Ir₄Rh₃Co₂ (C2/m) was studied in r²SCAN, where its Co–Rh nearest-neighbor distance equals 2.56 Å and its Rh–Ir nearest-neighbor distance equals 2.65 Å.